DFT results

crystal	symmetry	method	result
MgPdPt<sub>2</sub>O<sub>6</sub>	Cmmm	r²SCAN	hole effective mass along the c axis 0.51 mₑ; hole eff. mass (b direction) 11 mₑ; hole effective mass along a 17 mₑ
ZrNb<sub>2</sub>Mo	Immm	r²SCAN	ρλ product along the least favorable axis 9.91 ×10⁻¹⁶ Ω m²
C<sub>10</sub>H<sub>8</sub>CoN<sub>14</sub>	C2/c	r2SCAN+rVV10	net spin moment 0.00 μ_B/atom
Y3Ni2Cu9	Immm	r²SCAN	unscreened Drude plasma energy 3.81 eV; lowest principal unscreened plasma frequency 2.97 eV; lowest plasmon energy 12.66 eV; quasi-static Q<sub>LSPR</sub> (−ε<sub>1</sub>/ε<sub>2</sub>) at 633 nm 0.52; solar absorptance α<sub>s</sub> (opaque) 34 %; daylight transmission at 10 nm thickness 28 %